According to PET-OMat-S (machine-learned potential), Au₅Sn₄ (space group #87) has a formation energy from the elements of -0.10 eV/atom.

According to DFT-r2SCAN, a neutral S self-interstitial (Sᵢ) in K₂AgVS₄ (space group #15) (32-atom supercell, elemental reference states) has a defect formation energy of 0.93 eV.

According to PBEsol+DMFT, neutral Ga on the Co site (Ga_Co) in Co₃Ga₃Ge (space group #166) (28-atom supercell) has a largest local d moment surviving at long times in the paramagnet of 0.252 μB and a maximum equal-time d-shell moment of 1.361 μB.

At the PET-OMat-S (machine-learned potential) level, YScTe (space group #129) shows a C44 of 37.56 GPa, a Poisson's ratio (Hill) of 0.297, a polycrystalline longitudinal sound velocity of 4.410 km/s, a transverse sound velocity vt of the polycrystalline aggregate of 2.372 km/s and an elastic Debye temperature θD of 268.9 K.

At the DFT-HSE06 level, a neutral Ta-site vacancy (V_Ta) in TaW₂Mo (space group #225) (32-atom supercell) shows a DOS within ~0.4 eV of EF of 0.457 states/eV per atom.

At the DFT-PBEsol level, MnPd₂Au₃Ni₆ (space group #25) (remark: doubtful) shows a DOS within ~0.4 eV of EF of 1.434 states/eV per atom, a spin polarization ratio near the Fermi energy of -36.50 %, a max. atomic spin moment ms of 3.332 μB and a mixing energy relative to MnPd₅Ni₆ and MnAu₅Ni₆ in the Pmm2 structure of -7.234 meV per atom.

At the DFT-HSE06 level, a C-on-N substitution (C_N) in Zr₄GaPN₂ (space group #187) (1 out of 8) shows a substitution energy E_sub of 1.14 eV.

At the MACE-MPA-0 (machine-learned potential) level, a Te-on-Bi substitution (Te_Bi) in In₃Bi₃Se₈ (space group #166) (1 out of 6) shows a substitution energy E_sub of 1.45 eV.

According to optPBE-vdW, neutral Cu on the Zn site (Cu_Zn) (5-fold site) in Ca₂Cu₄Zn₃Al (space group #115) (30-atom supercell, elemental reference states) (remark: doubtful: it includes the strain energy of another functional's geometry) has a defect formation energy of 0.27 eV.

At the DFT-HSE06 level, an Al-on-Ni substitution (Al_Ni) (site 1 of 2) in TiNi₂ (space group #194) (1 out of 24) shows a substitution energy E_sub of -1.42 eV.

At the HSE12+SOC level, ordered ZnSe₀.₄Te₀.₆ (space group #44) shows an electron effective mass of 0.12 m₀.

At the SCAN level, a neutral Mo-site vacancy (V_Mo) in MgZnMo₂N₄ (space group #164) (32-atom supercell, elemental reference states) (remark: doubtful: it includes the strain energy of another functional's geometry) shows a defect formation energy of 6.73 eV.